DFT results

According to LAK on r2SCAN geometries, an O atom (bonded to 1 In and 2 Ga; 3.22 Å from the defect) at an O vacancy holding one H (charge -1; as H on metal; the missing O was bonded to 1 In, 1 Ga and 1 Zn; nearest metals Zn at 1.6 Å, Ga at 2.1 Å, In at 2.7 Å, In at 3.6 Å and In at 3.7 Å) in low-density a-InGaZnO4 (ρ = 5.24 g/cm³) (remark: such values missed their lab check; a learned potential made the glass; metals trap two of the electrons, and in HSE06 such forms are almost never as stable as charge +1; includes a lasting rearrangement of the glass) has a ¹⁷O quadrupolar coupling constant C_Q of -3.43 MHz.